DFT results

r²SCAN predicts that hexagonal KAu₅ (P6/mmm, #191) has a G-modulus of 30 GPa and an E of 80 GPa.
r²SCAN predicts that the (211) surface of tetragonal Pb₁₅PtS₃₂ (I4, #79) (remark: may be polar) has a surface formation energy of 0.38 J m⁻².
PBE0 predicts that CaPoO3 (R-3) (elements: metals) has a minimum swap energy ΔE_swap over pairs of unlike atoms of 0.15 eV.
r²SCAN predicts that the (011̄1) surface of δ-Pd₂Al₃ has a work function Φ of 4.42 eV.
r²SCAN gives hexagonal PdCd₂In (P6₃/mmc, #194) an atomic volume of 20.2 Å³/atom.
r2SCAN+U gives monoclinic Li₄Mn₂V₃Sb₃O₁₆ (Cm, #8) a maximum local magnetic moment of 4.22 μB, a magnetic polarization J of 0.00 T and a FM stabilisation energy against the most favourable competing order of -7 meV per magnetic atom.
the study of adsorption in HSE06 (starting from r2SCAN's structures) predicts that the (0001) surface of rhombohedral calcium zirconium oxide (R3̄, #148) has an energy of fluorine adsorption with the Heyd–Scuseria–Ernzerhof (HSE06) functional of 1.67 eV.
a learned potential, on slabs that it relaxed and DFT didn't predicts that tetragonal tribarium silicate (I4/mcm, #140) (face: (0 0 1)) has an area-weighted surface energy of the Wulff shape (MLIP-relaxed slabs, no DFT relaxation) of 0.93 J m⁻², a Wulff area fraction of the main facet family from slabs relaxed with a machine-learning potential but not with DFT of 42 %, an equilibrium crystal shape (ECS) flatness (slabs relaxed by ML potential, not DFT) of 1, a Wulff shape elongation (MLIP-relaxed slabs, no DFT relaxation) of 1.09, a Wulff shape sphericity (MLIP-relaxed slabs, no DFT relaxation) of 0.94 and a relative area of the {001} form in the equilibrium morphology (slabs optimised with a machine-learning force field, not by DFT) of 0.00 %.
HSEsol gives rhombohedral Be₄BO₄N (R3m, #160) an E_f of -2.58 eV per atom.
r²SCAN gives KNaRh2Sn5 (I4/mcm) a magnetic moment per atom of 0.00 μ_B/atom.
r²SCAN predicts that the (110) surface of monoclinic NaSiSe₂ (P2/c, #13) has a surface formation energy of 0.31 J m⁻².
r2SCAN+U predicts that tetragonal SrSmMnO₄ (I4mm, #107) has an E_f of -3.01 eV per atom.
HSE06 predicts that MgV2O4(OH)4 (C2) has a calculated smallest valence-to-conduction band separation at the same k-point of 4.01 eV.
r²SCAN gives the (0001) surface of rhombohedral Ti₄Mn₂CoSn (R3̄m, #166) a work function Φ of 4.35 eV.
r²SCAN predicts that monoclinic ZrNb₂O₇ (C2/c, #15) has an atomic volume of 12.4 Å³/atom.
HSE06 predicts that GaAlAs2 (Pna21) has a calculated E_gap of 1.92 eV.
r2SCAN+rVV10 predicts that tetragonal Li₇CuGa₈S₁₆ (P4̄, #81) has a ρ_calc of 3.15 g/cm3, a ΔE vs. competing phases of 2 meV per atom and an E_coh per atom of 3.91 eV per atom.
r²SCAN gives tetragonal Y₅N₆ (I4/mmm, #139) an atomic volume of 14.2 Å³/atom.
r²SCAN predicts that orthorhombic CeMgZr₃N₆ (Cmc2₁, #36) has a magnetic moment per atom of 0.00 μ_B/atom.
HSE06 predicts that triclinic Ti₇Ge₁₆WO₄₈ (P1, #1) (remark: the magnetic order is undecided) has a magnetic moment per atom of 0.03 μ_B/atom.
a search for surface states (r2SCAN) predicts that Al2Ge3O9 (P-1) (remark: may differ on a face or cut of like energy) has a calculated portion of the bandgap spanned by surface states of 1.38 eV, a calculated in-gap extent of occupied surface states above the bulk VBM of 1.19 eV and a calculated extension of empty surface states into the gap from the conduction band edge of 0.20 eV.
r²SCAN predicts that the (110) surface of cubic Sc₄Ru₃Ga (Im3̄m, #229) has a r²SCAN adsorption energy E_ads of molecularly adsorbed CH₄ of -0.11 eV.
r2SCAN+rVV10 gives Ag4Hg3Sn2Se9 (P1) an atomic volume of 26.9 Å³/atom.
r²SCAN predicts that Tl2Hf4N3 (R-3m) has a magnetic moment per atom of 0.00 μ_B/atom.